DFT results

Calculations on Mn3Cr3O8 [C2/m] (at 600 K) with r²SCAN+U yield a phonon frequency at which cumulative κ_lat reaches 50% of the total of 81 cm-1 and a phonon frequency at which cumulative κ_lat reaches 90% of the total of 232 cm-1.
With r²SCAN, we obtain for tetragonal Cd1 Ge2 Mg1 P4 [I-4, No. 82] (evaluated at temperature T = 600 K) a phonon frequency at which cumulative κ_lat reaches 50% of the total of 41 cm-1 and a phonon frequency at which cumulative κ_lat reaches 90% of the total of 122 cm-1.
Calculations on CaMn2F6 [P42/mnm] (at 300 K) with r²SCAN+U yield a phonon frequency at which cumulative κ_lat reaches 50% of the total of 76 cm-1 and a phonon frequency at which cumulative κ_lat reaches 90% of the total of 198 cm-1.
Calculations on MgNiGe2O6 [C2/c] (at 600 K) with r²SCAN+U yield a phonon frequency at which cumulative κ_lat reaches 50% of the total of 61 cm-1 and a phonon frequency at which cumulative κ_lat reaches 90% of the total of 196 cm-1.
Calculations on hexagonal lithium arsenide [P63/mmc, No. 194] (evaluated at temperature T = 300 K) with r²SCAN yield a phonon frequency at which cumulative κ_lat reaches 50% of the total of 72 cm-1 and a phonon frequency at which cumulative κ_lat reaches 90% of the total of 154 cm-1.
With r²SCAN, we obtain for trigonal Mg3 Nb6 O11 [P-3m1, No. 164] (evaluated at temperature T = 600 K) a phonon frequency at which cumulative κ_lat reaches 50% of the total of 80 cm-1 and a phonon frequency at which cumulative κ_lat reaches 90% of the total of 216 cm-1.
With r²SCAN, we obtain for LaCuO3 [Ama2] (at 300 K) a phonon frequency at which cumulative κ_lat reaches 50% of the total of 55 cm-1 and a phonon frequency at which cumulative κ_lat reaches 90% of the total of 139 cm-1.
Calculations on trigonal Ag1 F6 Ga1 Ni1 [P-31c, No. 163] (evaluated at temperature T = 600 K) with r²SCAN+U yield a phonon frequency at which cumulative κ_lat reaches 50% of the total of 53 cm-1 and a phonon frequency at which cumulative κ_lat reaches 90% of the total of 229 cm-1.